First-principles data

At the Meep, on r2SCAN with the gap of VASP's r2SCAN level, Gd6WO12 (R-3) (gap: own, wavelength: 248, period: 100, width: 30, height: 150) shows a 248 nm extinction ratio as a wire-grid polarizer of 13.7 dB and a wire-grid transmittance T at λ = 248 nm of 61 %. At the Meep, on r2SCAN+rVV10 with the gap of HSE06 level, AgCuHgSiS4 (Pc) shows a 248 nm extinction ratio as a wire-grid polarizer of 35.6 dB and a wire-grid transmittance T at λ = 248 nm of 39 %. At the Meep, on r2SCAN level, La4N3H (Cmmm) shows a 248 nm extinction ratio as a wire-grid polarizer of 31.5 dB and a wire-grid transmittance T at λ = 248 nm of 45 %. At the Meep, on r2SCAN+U with the gap of HSE06 level, NiTe2O5 (Pnma) shows a 248 nm extinction ratio as a wire-grid polarizer of 14.5 dB and a wire-grid transmittance T at λ = 248 nm of 61 %. According to Meep, on r2SCAN, tetragonal Nb4N3 has a 248 nm extinction ratio as a wire-grid polarizer of 28.4 dB and a wire-grid transmittance T at λ = 248 nm of 45 %. At the Meep, on r2SCAN level, Sc2ZnN (Cmcm) shows a 248 nm extinction ratio as a wire-grid polarizer of 34.0 dB and a wire-grid transmittance T at λ = 248 nm of 44 %. At the Meep, on r2SCAN+U with the gap of HSE06 level, FeVMoO7 (P-1) shows a 248 nm extinction ratio as a wire-grid polarizer of 20.2 dB and a wire-grid transmittance T at λ = 248 nm of 53 %. According to Meep, on r2SCAN with the gap of HSE06, CuMgInTe3 (C2221) has a 248 nm extinction ratio as a wire-grid polarizer of 45.7 dB and a wire-grid transmittance T at λ = 248 nm of 41 %.